crystal & space group & method & heat of formation [eV per atom] \\
\hline
CdPbP14 & Pnma & r2SCAN meta-GGA & -0.10 \\